DFT results

| crystal | system | method | remark | ionization potential [eV] |
|---|---|---|---|---|
| ordered SnSe0.5Te0.5 | free-standing 2D crystal, -1% biaxial strain in its plane | LAK | doubtful: it relaxed to a cell whose proportions differ from the given one's by over 8% | 4.59 |
| AuF (gold monofluoride) | free-standing 2D crystal, on the lattice of TlF | LDA | - | 7.73 |
| SnMgSSe | sheet, +0.75% biaxial strain in its plane | WC | doubtful | 5.76 |
| ZnCl2 (zinc dichloride) | free-standing 2D crystal, +1.5% biaxial strain in its plane | r²SCAN | - | 8.27 |
| SnSeTe | free-standing 2D crystal, +2% biaxial strain in its plane | r²SCAN+rVV10 | - | 5.87 |
| NbReSe4 | free-standing 2D crystal | PBEsol | - | 5.37 |
| CdSn5O6 | sheet, +0.8% biaxial strain in its plane | WC | doubtful | 4.67 |
| TlF | sheet | rVV10 | - | 5.91 |
| ordered GeSe0.75Te0.25 | free-standing 2D crystal | HSEsol | - | 4.41 |
| SnZnSe2 | free-standing 2D crystal | PBEsol | doubtful | 5.25 |
| GeBiSbTe4 | free-standing 2D crystal | PBEsol | doubtful | 5.12 |
| ordered W0.5Mo0.5S1.5Se0.5 | free-standing 2D crystal, -1% uniaxial strain in its plane, at right angles to a shortest lattice vector | HISS | doubtful | 6.46 |